Simulation summary

* a-SiCN:H with 39 at.% H (modeled as Si36N22C28H54), reaction Si-N + NH3 → Si-NH2 + H-N of one molecule with one Si-N bond, at one 1.72 Å bond picked as typical, with the attacked Si bonded to 3 N and 1 C, and the leaving N to 1 H and 2 Si at angles of 118° and 128° to the bond, with the molecule beside it, before it reacts: r²SCAN+rVV10 (remark: the glass is a bond-switching model) distance between the attacked Si and the leaving N 1.72 Å, distance between the attacked Si and the N of the molecule 5.24 Å, separation of the migrating hydrogen from the molecule-derived nitrogen 1.02 Å, internuclear distance r from the migrating H to the leaving-group N 3.68 Å
* amorphous hydrogenated silicon nitride (SiN:H) with 20 atomic percent hydrogen (simulation cell Si44N62H26), reaction Si-N + HF → Si-F + H-N of one molecule with one Si-N bond, at one 1.79 Å bond picked for a low transition state, with the attacked Si bonded to 1 H and 3 N, and the leaving N to 1 H and 2 Si at angles of 109° and 136° to the bond, in the product: r²SCAN+rVV10 (remark: the glass is a bond-switching model; the molecule falls apart with no barrier) distance between the attacked Si and the leaving N 2.55 Å, distance between the attacked Si and the F of the molecule 1.64 Å, separation of the migrating hydrogen from the molecule-derived fluorine 2.02 Å, internuclear distance r from the migrating H to the leaving-group N 1.02 Å
* SiOCN glass (H atomic fraction 11%, model stoichiometry Si40O40N18C10H14), reaction Si-N + H2O → Si-OH + H-N of one molecule with one Si-N bond, at one 1.73 Å bond picked for a low transition state, with the attacked Si bonded to 2 O, 1 N and 1 C, and the leaving N to 3 Si at angles of 107° and 135° to the bond, with the molecule beside it, before it reacts: r²SCAN+rVV10 (remark: the glass is a bond-switching model) distance between the attacked Si and the leaving N 1.73 Å, distance between the attacked Si and the O of the molecule 3.14 Å, separation of the migrating hydrogen from the molecule-derived oxygen 0.98 Å, internuclear distance r from the migrating H to the leaving-group N 3.32 Å
* a-SiCN:H with 21 at.% H (modeled as Si46N32C26H28), reaction Si-N + HF → Si-F + H-N of one molecule with one Si-N bond, at one 1.81 Å bond picked for a low transition state, with the attacked Si bonded to 2 N and 2 C, and the leaving N to 3 Si at angles of 95° and 130° to the bond, with the molecule beside it, before it reacts: r²SCAN+rVV10 (remark: the glass is a bond-switching model) distance between the attacked Si and the leaving N 1.86 Å, distance between the attacked Si and the F of the molecule 3.18 Å, separation of the migrating hydrogen from the molecule-derived fluorine 1.05 Å, internuclear distance r from the migrating H to the leaving-group N 1.42 Å